DFT results

Task: estimate the rVV10 result for GaAsSe4 (P-42c, #112).
Answer: hole effective mass mh* harmonically averaged over directions 0.578 m_e, modulus of rigidity (Hill average) 6.00 GPa, VRH Young's modulus 16.19 GPa, c11 46.78 GPa and c12 1.19 GPa

Task: estimate the LDA result for TlHI2 (C2/c, #15) (remark: doubtful).
Answer: hole effective mass mh* harmonically averaged over directions 0.677 m_e

Task: estimate the HLE17 result for BaBi2O6 (P-31m, #162) (remark: doubtful).
Answer: hole effective mass mh* harmonically averaged over directions 5.212 m_e

Q: What does r2SCAN+D3(BJ)-ATM+SOC give for BaScAgS2Se (Cmcm, #63)?
A: The hole effective mass mh* harmonically averaged over directions is 0.534 m_e.

Q: What does TASK give for stannite Cu2CdGeS4?
A: The hole effective mass mh* harmonically averaged over directions is 0.529 m_e.

Task: estimate the r²SCAN result for AgInSnTe4 (I-4, #82).
Answer: hole effective mass mh* harmonically averaged over directions 0.225 m_e

Q: What does WC give for Cs3AgBr4 (Pm-3m, #221) (remark: doubtful)?
A: The hole effective mass mh* harmonically averaged over directions is 1.431 m_e.

Q: What does r²SCAN give for AgBSeS (Cc)?
A: The hole effective mass mh* harmonically averaged over directions is 0.732 m_e, the highest zone-center phonon frequency of the computed cell is 776.3 cm^-1 and the ΔE_mix vs. C2/c AgBS2 and C2/c AgBSe2 is 0.571 meV/atom.

Task: estimate the PBEsol result for ScNaF4 (P4/mmm) (remark: doubtful).
Answer: hole effective mass mh* harmonically averaged over directions 2.202 m_e

Task: estimate the r²SCAN result for CsRb4I5 (Immm).
Answer: hole effective mass mh* harmonically averaged over directions 1.260 m_e

Q: What does r²SCAN give for TiAuIn (F-43m, #216)?
A: The hole effective mass mh* harmonically averaged over directions is 0.932 m_e.

Task: estimate the PBEsol result for MgHgS2 (Pmc2_1, #26).
Answer: hole effective mass mh* harmonically averaged over directions 0.466 m_e, modulus of rigidity (Hill average) 16.37 GPa, VRH Young's modulus 44.92 GPa, relative energy E_rel (reference: R-3m structure) -35.74 meV/atom and Voigt-Reuss-Hill Poisson ratio ν_VRH 0.372

Task: estimate the HISS result for ScInN2 (Cm, #8) (remark: doubtful).
Answer: hole effective mass mh* harmonically averaged over directions 0.753 m_e

Q: What does PBEsol give for BaAu2SiS3Se (P1, #1)?
A: The hole effective mass mh* harmonically averaged over directions is 0.379 m_e, the modulus of rigidity (Hill average) is 11.25 GPa, the VRH Young's modulus is 30.45 GPa, the Voigt-Reuss-Hill Poisson ratio ν_VRH is 0.354 and the aggregate compressional wave velocity VP is 2.810 km/s.

Q: What does MGGAC give for In2AlGaP2Sb2 (Cm, #8)?
A: The hole effective mass mh* harmonically averaged over directions is 0.248 m_e.

Q: What does r2SCAN+D3(BJ)-ATM give for Al4ZrTiO10 (Amm2, #38)?
A: The hole effective mass mh* harmonically averaged over directions is 1.125 m_e.